formula & space group & case & lab value & theory & remark & ΔH$_{f}$ [eV atom⁻¹] \\
\hline
orthorhombic Al$_{2}$NP & Amm2, #38 & - & - & r²SCAN+rVV10 & - & -0.43 \\
trigonal MoTiS$_{3}$Te & P3m1, #156 & - & - & PBE+D3(BJ) & - & -0.94 \\
HfTiNb2Si8 & Imm2 & - & - & MACE-MPA-0 (machine-learned potential) & - & -0.50 \\
hexagonal HfVAlC & P$\bar{6}$m2, #187 & ordered P3m1 structure with 0% unlike-atom pairs & - & MACE-MPA-0 (machine-learned potential) & - & -0.56 \\
Sr2HfMnO6 & P4/mmm & - & - & DFT-PBEsol & not the ground state & -2.89 \\
rhombohedral InAlNAs & R3m, #160 & - & - & MS2 & - & -0.45 \\
hexagonal Ga$_{2}$PBr & P$\bar{6}$m2, #187 & - & - & DFT (LDA) & doubtful: it includes the strain energy of another functional's geometry & -0.19 \\
Co3Pd2 & I4/mmm & spins ferromagnetic & - & SCAN & doubtful: it includes the strain energy of another functional's geometry & 0.00 \\
hexagonal germanium(II) sulfide & P6$_{3}$/mmc, #194 & - & GeS (Pnma): formation enthalpy = -0.358 eV/atom (298 K) & rVV10 & - & -0.30 \\
tetragonal Sr$_{2}$NbTiO$_{6}$ & P4/mmm, #123 & - & - & SevenNet-l3i5 (machine-learned potential) & - & -2.96 \\
tetragonal Ho$_{2}$Cr$_{2}$O$_{7}$ & I4$_{1}$/a, #88 & - & - & PBE+U & - & -2.98 \\
Ni4SiHf3 & Pm & - & - & DFT-r2SCAN & - & -0.48 \\